Calculated properties

Within rev-vdW-DF2, C replacing one S atom in isolated 1L puckered GeS (remark: a lower bound, as the guest's own compounds aren't counted; not checked against measurements) is found to have a neutral formation energy, Ge-rich, with C from graphite of 3.63 eV and a neutral formation energy, S-rich, with C from graphite of 4.09 eV.
isolated Al adatom on an unsupported 1T-HfS2 monolayer was studied in r2SCAN+rVV10 (remark: depends on the cell's size; not checked against measurements), where its ΔHf(q = 0) vs fcc Al equals 1.36 eV.